DFT results

rhombohedral ordered LiMg<sub>0.75</sub>Cd<sub>0.25</sub> in R-3m, Zn<sub>Mg</sub> (8-fold site), 1 in 12; DFT-PBEsol; density of states within about 0.4 eV of the Fermi level: 0.370 states/eV per atom
tetragonal B<sub>2</sub>CNi<sub>2</sub>Y in I4/mmm, neutral B<sub>Ni</sub>, 30-atom cell; DFT-PBE (remark: doubtful: the average over energy may be far from the value at the Fermi level itself, and can even change the other way); density of states within about 0.4 eV of the Fermi level: 0.400 states/eV per atom